When an O atom (bonded to 2 In, 1 Ga and 1 Zn at 1.89 to 2.36 Å) in amorphous form of InGaZnO₄ (pristine structure from quench run 6) is calculated with LAK on r²SCAN geometries (remark: such values missed their lab check; a learned potential made the glass), the quadrupole coupling C_Q of ¹⁷O is 3.09 MHz.